With HSE06, we obtain for CuGaS2O8 (C2/m, No. 12) a calculated least direct gap of 4.29 eV, a calculated band gap with spin-orbit coupling of 4.10 eV, a density of 3.32 g/cm³ and an energy above competing phases of 21 meV/atom.
Calculations on calcium titanium phosphate (R-3, No. 148) with HSE06 yield a net moment of 0.00 μB/atom.
Calculations on the (310) surface of TiNb4C4 (I4/m) with r2SCAN yield a work function of 3.72 eV.
With a fit to the RPA's screening (on r²SCAN's bands), we obtain for defect chalcopyrite Al2CdTe4 an inverse range of the screening of 1.14 Å⁻¹.
With r2SCAN, we obtain for the (0001) Ni8Tl7Na8SbF48 surface (P3, No. 143) a surface energy of 0.27 J/m2.
With r2SCAN, we obtain for Sc3Sb2Te (P-3m1, No. 164) an elongation of the equilibrium shape of 1, a flatness of the equilibrium shape of 1.02, a share of the equilibrium shape on its main form of face of 93 %, a mean surface energy of the equilibrium shape of 0.531 J/m², a formation energy of a 5 nm particle of -1.081 eV per atom and a sphericity of the equilibrium shape of 0.82.
With r2SCAN, we obtain for the (01-12) AlW2 surface (P-3m1, No. 164) a surface energy of 2.72 J/m2.
Calculations on MoSi8As7S8 (P1) with PBE0 yield a band gap by PBE0 of 2.08 eV.
Calculations on Sn4PdHg3Ag8Se16 (Cm, No. 8) with r²SCAN+rVV10 yield an energy of formation of -0.23 eV/atom.
Calculations on the (112) Zn8RuSi7Sb16 surface (I-4, No. 82) with r2SCAN yield a surface energy of 0.65 J/m2.
With r²SCANh, we obtain for Mg16S15Cl (I-43m) a calculated band gap of 0.00 eV.
Calculations on InRhAu2 (P4/mmm, No. 123) with r2SCAN yield a net moment of 0.00 μB/atom.
With r²SCAN+rVV10, we obtain for BiAg3Se3 (P-31m, No. 162) a net moment of 0.00 μB/atom.
Calculations on the (110) surface of Ag2In2SiS6 (Cc) with r2SCAN (remark: may be polar) yield a surface energy of 0.43 J/m2.
When Er2GeO5 (phase not stated) is measured, the refractive index is 1.904. Calculations on Er2GeO5 (C2/c, No. 15) with HSE06, of the electrons alone, at long wavelengths yield a birefringence of 0.018 and a refractive index of 1.776.
With the study of a defect (r²SCAN, against HSE06's band edges), we obtain for manganese incorporated on the yttrium sublattice in YSc3O6 (Ia-3) a defect's formation energy in mid-gap, under the growth that favours it of 0.39 eV.
Calculations on the (11-20) GaZnPS surface (R3m, No. 160) with r2SCAN yield an ionization energy of 5.86 eV.
With r2SCAN, we obtain for silver chromium diselenide (R3m, No. 160) an energy of the cheapest swap of two unlike atoms of 2.03 eV.
With r²SCAN+rVV10, we obtain for the (001) ScLaSi3 surface (Cmcm, No. 63) a work function of 3.70 eV.
Calculations on β-cobalt(II) pyroarsenate with r2SCAN yield a net moment of 0.00 μB/atom.
With r2SCAN, we obtain for the (10-1) Nb2HfC3 surface (C2/m, No. 12) a surface energy of 1.68 J/m2.
With r²SCAN+rVV10, we obtain for Sr2Pt6Al (C2/m) an energy of formation of -0.77 eV/atom.
With r²SCAN+rVV10, we obtain for SbTeSe4 (P-1) a volume of 32.4 Å³/atom.
Calculations on CaPtCu (Imma) with PBEsol yield a density of 9.67 g/cm³, an energy above competing phases of -33 meV/atom and a states at Fermi level of 0.27 per eV per atom.
With PBEsol, we obtain for the (102) surface of ZrNiGe2 (P4/nmm) (no spin) a surface energy of 1.67 J/m2.
With r²SCAN+rVV10, we obtain for the (121) surface of Ga2Te5 (I4/m) a surface energy of 0.38 J/m2.
Calculations on the O self-interstitial (O_i) in manganocolumbite (manganese(II) niobate) with r²SCAN+U yield a binding energy of one added O atom of -1.47 eV, a volume that one added O atom takes up of 7.2 Å³, a change of the cell's net moment with one O atom added of 0.00 μB and a size of the change of volume on adding one O atom of 7.24 Å³.
With the study of adsorption in HSE06 (starting from r²SCAN's structures), we obtain for the (110) V3NbO8 surface (Cm, No. 8) an adsorption energy of OH by HSE06 of -0.62 eV.
With HSE06, we obtain for In2LiPSe2 (Cc, No. 9) a net moment of 0.00 μB/atom.
With r²SCAN, against HSE06's band edges, we obtain for a F interstitial (F_i) in Ga4SiO8 (C2/m, No. 12) a defect's donor level, below the conduction-band bottom of 3.75 eV, a defect's acceptor level, above the valence-band top of 1.47 eV and a defect's deepest level, from the nearer band edge of 1.47 eV.
Calculations on AgCu2Lu2 (P4/mbm, No. 127) with r2SCAN yield a shear modulus of 20 GPa and a Young's modulus of 56 GPa.
In experiments on WSe2 (P63/mmc), the density is 9.35 g/cm³ (2H) and the cohesive energy is 5.13 eV per atom (heats of formation). With r²SCAN+rVV10, we obtain for 2H-tungsten(IV) selenide a density of 9.15 g/cm³, an energy above competing phases of -614 meV/atom and a cohesive energy of 5.21 eV/atom.